- amorphous mixed oxide of indium, gallium and zinc in the atomic proportions 10:1:1, In atom (bonded to 5 O; 3.43 Å from the defect) at an O vacancy holding two H (charge +2; as one H on metal and a hydroxyl; the missing O was bonded to 2 In and 1 Ga; nearest metals Ga at 1.8 Å, In at 2.0 Å, In at 2.3 Å, In at 3.2 Å and In at 3.5 Å): LAK on r2SCAN geometries (remark: such values missed their lab check, which had only other elements; a learned potential made the glass) indium-115 quadrupolar coupling C_Q -140 MHz
- amorphous SiO2 with a free OH density of 1.4 nm⁻², etch step (*O)2SiF2 + HF(g) → (*O)SiF3 + *OH (HF breaking the Si-O back bond; once the site has reacted with 1 HF), Si site with initial bond lengths Si-F 1.58, 1.58 Å and Si-O 1.59, 1.61 Å, breaking the 1.59 Å bond, 1.45 nm² cell: rev-vdW-DF2//r2SCAN+rVV10 (remark: r2SCAN+rVV10 missed its lab check on barriers; one patch of a glass that a learned potential made; one site of one small amorphous model; the surface is metastable, as it has a lower form) barrier height ΔE‡ above the adsorbed pre-reaction complex 0.95 eV, transition-state energy relative to the separated reactants 0.48 eV, overall forward barrier (maximum energy rise between any two states in reaction order) 0.95 eV
- (001)-oriented polar orthorhombic ZrO2 (space group Pca2_1) between short-circuited (110)-oriented tungsten electrodes, 8 cation planes thick, bcc W strained to fit the film, abrupt single-domain model, polarization counted from cubic fluorite, with 1/2 O removed for each outermost cation at its top interface, at the bottom electrode: RPBE on r2SCAN+rVV10 geometries (remark: the same calculation in r2SCAN+rVV10 missed its lab check; includes any change in the interface's bonding) change in electron Schottky barrier height on polarization reversal (P away from minus toward the electrode) -0.35 eV
- Ge(110) surface with each topmost Ge atom bonded to one H atom, etch step (*Ge)(*GeH)2GeH + CF2(g) → (*Ge)(*GeH)GeH-CF2-*GeH (CF2 inserting into the Ge-Ge chain bond), 1.36 nm² supercell: r2SCAN+rVV10 (remark: not checked against measurements) reactant adsorption energy (negative if bound) -0.17 eV, energy of the product state with respect to the non-interacting reactants -1.31 eV